DFT results

Crystal, Symmetry, Case, Theory, Remark, Result
short-circuited TiN(111)/Hf0.5Zr0.5O2(001)/TiN(111) capacitor with a polar Pca2_1 film and Ti-terminated electrodes, -, "8 cation planes thick, ordered alloy, rock-salt TiN strained to fit the film, abrupt single-domain model, polarization counted from cubic fluorite, with 1/2 O removed and 1/2 F added for each outermost cation at its top interface, polarized toward the top interface", PBEsol on r²SCAN+rVV10 geometries, not checked against measurements; the reference film became distorted at an interface, change in the top electron barrier on going from the stoichiometric to the off-stoichiometric interface 0.35 eV
zirconium disilicide, "Cmcm, orthorhombic", "Sb_Si, the lowest of the inequivalent sites, rich limits set by the pure elements or spontaneous vacancies, ignoring other compounds", optB86b-vdW on r²SCAN geometries, not checked against measurements, "Sb impurity formation energy in the Zr-rich limit, referenced to bulk Sb -0.13 eV; Sb impurity formation energy in the Si-rich limit, referenced to bulk Sb 0.87 eV"
the reaction Co(CO)2(NO)* → Co(CO)(NO)* + CO* on Co(0001), -, -, r²SCAN+rVV10//rev-vdW-DF2, this method puts whole depositions too far uphill; a ligand is bound by another atom than usual, Δ_rE for separately adsorbed species 0.09 eV
rutile germanium(IV) oxide, -, "(As_Ge + Si_Ge) complex, charge 0, spin 1/2, about C2v symmetry, nucleus: Ge with 6 O at 1.86 to 1.91 Å, 3.48 Å from the atom with the most spin, mean of 2 alike", r²SCAN on HSE06 geometries, this charge is never the stable one; the isotropic part lacks core polarization, isotropic component of the germanium-73 hyperfine tensor -23.0 MHz; b(⁷³Ge) (hyperfine tensor with A∥ = a + 2b) -0.25 MHz
N(CH3)2 adsorbate on the RhAl(110) slab with mixed Al–Rh termination and a pre-existing Al adlayer of 15.8 atoms/nm², -, 1.01 nm² cell, rev-vdW-DF2, this method missed its lab check on clean surfaces; the surface itself rearranges, E_f [CH4(g)/NH3(g)/H2(g) reference] 0.78 eV; change in adsorption energy relative to the clean surface (positive = weaker binding) -0.57 eV
unmodified palladium (111), -, "ordered monolayer of the phosphonic acid C18H39O3P (R-PO(OH)2 → RPO3H* + ½ H2, R = octadecyl), 5.09 molecules per nm², 1 per cell", BEEF-vdW on rev-vdW-DF2 geometries, this kind of calculation missed its lab check; r2SCAN+rVV10's magnetism here may be an artefact; such changes were mostly too negative, coating-induced work function change -1.42 eV
cleavage of Al(CH3)2Cl* into Al(CH3)2* and Cl* on IrAl(110) with Al/Ir termination and 7.8 preadsorbed Cl per nm², -, 1.02 nm² cell, RPBE//rev-vdW-DF2, "the surface itself rearranges; the layer rearranges into a higher form than its reference, and a lower one may exist; an adsorbed state may be short-lived; it may split as it lands; no saddle was found on the path; the reactant is unbound in this method, so this means little", peak energy of the proposed reaction pathway with respect to the adsorbed reactant 1.18 eV
amorphous In-Ga mixed oxide with a molar In-to-Ga ratio of 1:1, -, "In atom (neighbours O at 2.11, 2.11, 2.13, 2.17, 2.27 and 2.37 Å; nearest metal In at 3.16 Å; 4.71 Å from the defect) at an O vacancy holding one H (charge 0; as H on metal; the missing O was bonded to 2 In and 1 Ga; nearest metals Ga at 2.0 Å, In at 2.0 Å, In at 2.1 Å, In at 3.7 Å and Ga at 3.7 Å)", LAK on r²SCAN geometries, not checked against measurements; a learned potential made the glass; it may ionize in a larger cell; the isotropic part lacks core polarization; this form is never the stable one in HSE06, A_iso(¹¹⁵In) 136 MHz; A_min(¹¹⁵In) (hyperfine principal value of smallest magnitude) 134 MHz; ¹¹⁵In HFCC (intermediate-magnitude principal component) 134 MHz; largest-magnitude principal value of the ¹¹⁵In hyperfine tensor 141 MHz
amorphous In-Ga-Zn-O (In:Ga:Zn = 5:1:6), -, "O atom (bonded to 1 In and 2 Zn at 1.92 to 2.11 Å), defect-free, quenched sample 6", HSE06 on r²SCAN geometries, such values missed their lab check; a learned potential made the glass, oxygen-17 quadrupolar coupling C_Q 4.65 MHz
wurtzite zinc monoxide, -, "(Ag_Zn + Ga_Zn) complex, charge +1, spin 1/2, about C1 symmetry, nucleus: Ga with 4 O at 1.83 to 1.87 Å, part of the defect, 3.53 Å from the atom with the most spin", HSE, the isotropic part lacks core polarization, ⁶⁹Ga principal hyperfine coupling constant (smallest in magnitude) -0.35 MHz; ⁶⁹Ga A-tensor eigenvalue of intermediate magnitude -1.08 MHz; ⁶⁹Ga principal hyperfine coupling constant (largest in magnitude) -1.27 MHz
w-aluminium nitride, -, "(C_N + Zr_Al) complex, charge -1, spin 1/2, about Cs symmetry, nucleus: Al with 1 C at 1.91 Å and 3 N at 1.91 to 1.93 Å, 3.29 Å from the atom with the most spin", HSE, -, aluminum-27 nuclear quadrupole coupling eQV_zz/h -9.34 MHz; EFG asymmetry (V_xx − V_yy)/V_zz 0.18; Voronoi spin population of the atom 0.010 electrons; local s-channel spin population (PAW-sphere projection) 0.003 electrons; p-projected spin magnetization within the atom's PAW sphere 0.004 electrons; atomic d spin population ρ_d (PAW sphere) 0.001 electrons
second intermediate in the aqueous cleavage of the Ge-O bond of Ge(OH)3-OH by water, -, "3 further explicit waters, in pure water, associative path; at this point: adduct", B3LYP-D4/C-PCM, -, Ge(central)–O(leaving) bond length 1.835 Å